Task: estimate the MACE-MPA-0 (machine-learned potential) result for C1 Fe2 Ga2 Y1 (space group P4/mmm).
Answer: lowest ω_opt(Γ) (< 0 if imaginary) 84.72 cm-1

Task: estimate the r2SCAN+D3(BJ) result for Au2 Ga1 In1 Te4 (space group P1).
Answer: electron effective mass 0.36 m₀

Q: What does r2SCAN+SOC give for Cr1 Mo2 Na3 O6 (space group C2/m) (remark: not the ground state)?
A: The max. atomic spin moment ms is 2.674 μB and the largest single-atom μ_orb (magnitude) is 0.023 μB.

Task: estimate the HSE12s result for dihafnium nitride (space group R3̄m).
Answer: computed energy gap 0.00 eV

Task: estimate the DFT-PBEsol result for Al3 As1 In1 P3 (space group R3m) (remark: without LO-TO splitting).
Answer: maximum zone-center phonon frequency (no LO-TO splitting) 450 cm-1

Q: What does HSE06+D3(BJ) give for In2H2IBr3 (space group P3m1) (on the lattice of Sc2H2IBr3)?
A: The computed energy gap is 0.00 eV.

Task: estimate the HSEsol result for tungsten oxytetrachloride (space group I4) (biaxially strained by +0.5% in the (001) plane).
Answer: computed energy gap 2.86 eV

Q: What does SevenNet-l3i5 (machine-learned potential) give for Fe2 Ga1 V1 (space group P4/mmm)?
A: The lowest ω_opt(Γ) (< 0 if imaginary) is 92.38 cm-1.

Q: What does DFT (r2SCAN) give for Ca1 P1 Rh1 (space group I4₁md)?
A: The density ρ is 5.055 g/cm³, the mean NN distance is 2.518 angstrom, the lattice parameter a is 4.146 angstrom, the cell parameter along the c axis is 13.30 angstrom and the average distance from the Rh site to its 3 nearest neighbors is 2.307 angstrom.

Task: estimate the hybrid DFT (HSE06) result for ScAuAg (space group I4mm) (+2% uniaxial strain along [110], other dimensions held).
Answer: DOS within ~0.2 eV of EF 0.288 states/eV per atom, mean Fermi velocity ⟨vF⟩ 6.749 10⁵ m/s, strain energy per atom 4.837 meV per atom and uniaxial stress (tension positive) 4.022 GPa

Task: estimate the DFT (r2SCAN) result for Al2 In1 P3 (space group I4̄m2) (biaxially strained by +2% in the (001) plane).
Answer: strain energy per atom 6.490 meV per atom and average of the two in-plane principal stresses (tension taken as positive) 2.318 GPa

Task: estimate the DFT-PBEsol result for Ge1 Nb1 W1 (space group P6̄2m).
Answer: formation energy from the elements -0.24 eV per atom

Q: What does SCAN give for Li1 Rb1 Te1 (space group P4/nmm)?
A: The computed energy gap is 2.82 eV.

Q: What does r2SCAN+D3(BJ) give for nitrogen (space group Cmcm) (uniaxial strain ε = -1.5% along [010]) (remark: doubtful: two programs disagree under rev-vdW-DF2)?
A: The mean atomic volume is 19.4 Å^3/atom.

Task: estimate the DFT (r2SCAN) result for Be3As2 (space group P63/mmc).
Answer: lowest ω_opt(Γ) (< 0 if imaginary) -242.0 cm-1, mean high-frequency relative permittivity 9.860, directionally averaged long-wavelength refractive index 3.140 and optical birefringence (extraordinary minus ordinary) 0.250

Task: estimate the rVV10 result for Hf1 S2 Se4 Ti2 (space group P3m1).
Answer: incompressibility 38 GPa